Calculations on an O atom (bonded to 1 In and 3 Zn at 1.92 to 2.22 Å) in am-InGaZnO₄ (pristine structure from quench run 8) with HSE06 on r²SCAN geometries (remark: such values missed their lab check; a learned potential made the glass; the sign means little, as η is near 1) yield a ¹⁷O quadrupolar coupling constant C_Q of -2.68 MHz.